With HSE, we obtain for MgGa<sub>2</sub>SiAs<sub>4</sub> (Pmn2<sub>1</sub>) a theoretical energy gap of 1.61 eV.

Calculations on RuRh<sub>2</sub>Si<sub>4</sub> (I4<sub>1</sub>/a) with HSE yield a theoretical energy gap of 0.36 eV.

Calculations on CuBe<sub>2</sub>BS<sub>4</sub> (I-4) with HSEsol yield a theoretical energy gap of 2.95 eV.

Calculations on CaH<sub>2</sub> (P4<sub>2</sub>/mnm) with HSE yield a theoretical energy gap of 4.06 eV.

With HSE, we obtain for Tl<sub>3</sub>PbZrSe<sub>4</sub>I (P4<sub>1</sub>) a theoretical energy gap of 1.78 eV.

Calculations on Ga<sub>4</sub>GeSe<sub>4</sub> (I-4) with r2SCANh yield a theoretical energy gap of 2.22 eV.

With HSE, we obtain for HfVF<sub>6</sub> (Fm-3m) a theoretical energy gap of 3.81 eV.

Calculations on K3HoV2O8 (P-3m1) with HSE (remark: 4f levels left out) yield a theoretical energy gap of 4.98 eV.